Computed values

We ran B3LYP-D4/C-PCM with 12 explicit outer waters on aqueous [Mo(OH)3(H2O)3] (octahedral, quartet) and found that its mean molybdenum–oxygen distance for coordinated OH⁻ is 2.080 Å, its average molybdenum–water bond length is 2.219 Å, its ⟨n_HB⟩ donated to outer-shell waters is 8.7 and its mean H-bond count with outer waters (solute as acceptor) is 6.
We ran B3LYP-D4/C-PCM with 12 explicit outer waters on the aqueous [Mo(OH)4(H2O)2] complex (S = 1 state in an octahedral environment) and found that its mean molybdenum–oxygen distance for coordinated OH⁻ is 1.981 Å, its average molybdenum–water bond length is 2.243 Å, its ⟨n_HB⟩ donated to outer-shell waters is 7 and its mean H-bond count with outer waters (solute as acceptor) is 6.5.